First-principles data

According to r2SCAN+D4, barium replacing potassium (Ba_K) in Ac1 Cl4 K1 [P4/mmm, #123] (site fraction 1/4) has a substitution energy of 0.4 eV.
At the r2SCAN+SOC level, hafnium replacing titanium (Hf_Ti) in γ-titanium aluminide [P4/mmm, #123] (site fraction 1/16) (remark: doubtful: it includes the strain energy of another functional's geometry) shows a substitution energy of 0.2 eV.
At the PBEsol level, barium replacing calcium (Ba_Ca) (4-fold site) in Ca4 N2 Pd1 [Cmcm, #63] (site fraction 1/16) shows a substitution energy of 0.7 eV.
According to TM, bismuth replacing silicon (Bi_Si) in Ir3 Si1 [I4/mcm, #140] (site fraction 1/8) (remark: doubtful: it includes the strain energy of another functional's geometry) has a substitution energy of 4.2 eV.
At the LDA level, Mo substituting for Zn in Cu2ZnSnS4 [I-42m] (1 in 5) (remark: doubtful: it includes the strain energy of another functional's geometry) shows a substitution energy of 1.9 eV.
At the PET-MAD-S 1.6 (machine-learned potential) level, scandium replacing hafnium (Sc_Hf) in Ge2 Hf2 Nb1 Ta1 [Immm, #71] (site fraction 1/10) shows a substitution energy of -0.1 eV.
According to LDA, arsenic replacing selenium (As_Se) in Pb2 S2 Se1 Sn1 [P-3m1, #164] (site fraction 1/4) (remark: doubtful) has a substitution energy of 1.2 eV.
According to optB88-vdW, lead replacing silicon (Pb_Si) (site 3 of 3) in beta′-Mg9Si5 (site fraction 1/10) (remark: doubtful: it includes the strain energy of another functional's geometry) has a substitution energy of 0.4 eV.